Calculated properties

When a surface Mo atom (bonded to 10 Mo, and to C of the adsorbate; level with the adsorbate-free surface's top heavy atom; one of 3 alike) beside intact adsorbed CH3 on bare Mo(110) (coverage 0.89 per nm²) is calculated with PBEsol ΔSCF on r2SCAN+rVV10 geometries, the Mo 3d5/2 binding energy (referenced to the Fermi level, calibrated to one measured line) is 227.75 eV and the molybdenum 3d5/2 core-electron binding energy shift (ΔCEBE) from the same level in the substrate is -0.15 eV.